First-principles data

At the r2SCAN+SOC level, a neutral vacant Au site (site 2 of 5) in Au-Cu-In compound Au12CuIn3 [P4/mmm, No. 123] (32-atom cell) shows a density of states N(E) averaged over approximately E_F ± 0.4 eV of 0.323 states/eV per atom.
At the hybrid DFT (HSE06) level, a neutral vacant Cu site (6-fold site) in Sc-Cu-Al compound ScCu9Al2 [C2/m, No. 12] (36-atom cell) shows a density of states N(E) averaged over approximately E_F ± 0.4 eV of 0.346 states/eV per atom.
According to DFT (r2SCAN), the (100) surface of Ta-Ga compound Ta5Ga3 [I4/mcm, No. 140] (10.2 Å film) has a ⟨d_NN⟩ of 2.636 Å, an extent of the slab's atomic coordinates along the surface normal of 9.056 Å and a minimum interatomic distance of 2.549 Å.
At the DFT (r2SCAN) level, the Sr-Pt-Pd compound Sr4Pt2Pd [R-3m, No. 166] shows a cell volume per atom of 28.3 Å^3/atom.
At the r2SCAN+rVV10 level, Ir substituting for Pt in Pt-Ni-Cu-Al compound PtNiCu2Al6 [Cm, No. 8] (1 in 4) shows a density of states N(E) averaged over approximately E_F ± 0.4 eV of 0.210 states/eV per atom.
According to DFT (PBEsol), BaPdAg2In4 [R-3m] has a formation energy of -0.31 eV/atom.
According to vdW-DF-cx, a neutral Cu-on-Al antisite (next to 6 Al and 4 Cu) in ZrCu5Al7 [C2] (26-atom cell) has a density of states N(E) averaged over approximately E_F ± 0.4 eV of 0.268 states/eV per atom.
According to HSEsol, Ge substituting for In in Sr-Au-In compound SrAu2In [R-3m, No. 166] (1 in 8) has a density of states N(E) averaged over approximately E_F ± 0.4 eV of 0.386 states/eV per atom.
At the r2SCAN+SOC level, the (100) surface of titanium tungsten silicide TiWSi [Pnma, No. 62] (10.0 Å film) shows a theoretical band gap of 0.00 eV.
At the r2SCAN+SOC level, Ga substituting for In in Ca-La-Zn-In compound CaLaZnIn [F-43m, No. 216] (1 in 8) shows a density of states N(E) averaged over approximately E_F ± 0.4 eV of 0.533 states/eV per atom.
According to DFT (r2SCAN), a neutral Cd interstitial in Li2Cd2PSb [R3m] (24-atom cell, from the pure elements) has a formation energy of 2.17 eV.
According to DFT (r2SCAN), the (010) surface of NaNiO2 (sodium nickelate) [Pmmn, No. 59] (4.5 Å film) has a surface energy σ of 0.51 J/m².